WMnFe4 (space group F-43m)
functional: TPSS
density of states within about 0.4 eV of the Fermi level: 0.982 states/eV per atom
spin polarisation near the Fermi level: -24.96 %
largest spin moment on one atom: 3.266 μB